First-principles data

PBEsol gives SrRu₂Ge₂ (I4/mmm) a bulk modulus of 91 GPa.

r²SCAN predicts that ScHfAu4 (C2/m) (+1.5% shear strain between [001] and [010]) has a density of states within about 0.2 eV of the Fermi level of 0.198 states/eV per atom, an energy relative to the unstrained cell of 1.337 meV/atom and a shear stress of 1.558 GPa.

AK13 predicts that NaLiMgZrSe₄ (P2/m) (-1.5% uniaxial deformation along [100]) has a hole mass (harmonic mean over directions) of 0.615 m_e.

PBEsol gives V₈Zn (I4/mmm) (-0.5% uniaxial deformation along [100]) (remark: doubtful: the average over energy may be far from the value at the Fermi level itself, and can even change the other way) a density of states within about 0.2 eV of the Fermi level of 1.210 states/eV per atom.

SevenNet-0 (machine-learned potential) predicts that TaMn₃Pd₁₂ (P4/mmm) has a bulk modulus of 125 GPa.

r²SCAN predicts that ZrPb (Cmcm) has a volume of 25 Å³ per atom.

HSE06 gives Cu₂Ag₆In (Immm) a formation energy of 0.0 eV per atom.

optPBE-vdW predicts that FeNiCu₂ (P4mm) has a net magnetic moment of 0.8 μB per atom.

PBEsol gives ZrTi₆Sn₄ (R3̄m) (under biaxial strain of -1% in the (0001) plane) a density of states within about 0.4 eV of the Fermi level of 1.017 states/eV per atom, an energy relative to the unstrained cell of 3.251 meV/atom and a mean in-plane stress, positive in tension of -2.676 GPa.

HSE06 gives Hf₂Ni₂AlAs (I4̄2d) (-1% uniaxial deformation along [001]) (remark: doubtful) a mean electron effective mass of 0.48 electron masses.

HSE06+D3 predicts that Zr₂SnS₆ (P3̄m1) (under biaxial strain of -2.4% in the (0001) plane) has a volume of 22 Å³ per atom.

r²SCAN predicts that In₄GaB₂P₇ (Imm2) ((010) biaxial strain, ε_∥ = +3%, ε_⊥ = 0) has a median energy of the optical transitions of 4.205 eV, an energy relative to the unstrained cell of 19.13 meV/atom and a mean in-plane stress, positive in tension of 4.835 GPa.

LDA predicts that L12 Pt₃In (-0.8% uniaxial deformation along [110]) has a density of states within about 0.2 eV of the Fermi level of 0.730 states/eV per atom, a mean Fermi velocity of 4.043 10⁵ m/s, an energy relative to the unstrained cell of 0.749 meV/atom and a uniaxial stress, positive in tension of -1.992 GPa.

r²SCAN gives Y₄Sb₃S (Pmm2) a density of 5.450 g/cm³, a mean distance to the nearest neighbour of 3.030 Å, a lattice constant a of 4.262 Å, a lattice constant b of 7.292 Å, a lattice constant c of 7.382 Å and a mean distance from the S site to its 6 nearest neighbours of 3.011 Å.

vdW-DF2 gives TiMnFe₄ (F4̄3m) (remark: doubtful) a formation energy of -0.1 eV per atom.

r²SCAN gives In5GaP4Sb2 (Cm) a lattice constant a of 15.91 Å, a lattice constant b of 4.252 Å, a lattice constant c of 10.19 Å, a density of 5.069 g/cm³, a mean distance to the nearest neighbour of 2.546 Å and a β of the conventional cell of 105.9 °.